crystal, method, remark, result
gas-phase reaction Ta(NtBu)(NEt2)3 + H2 → Ta(NtBu)H(NEt2)2 + HNEt2, r2SCAN-D4//PBE0-D3(BJ), not checked against measurements, ΔrH(298 K) 81.2 kJ/mol
the gas-phase reaction MnCp2 + HF → MnCpF + CpH, PBE0-D3(BJ), not checked against measurements; a ground state's spin is unsure, ΔrH(298 K) -15.1 kJ/mol; ΔS_rxn at 298 K and 1 bar 5 J/(mol K)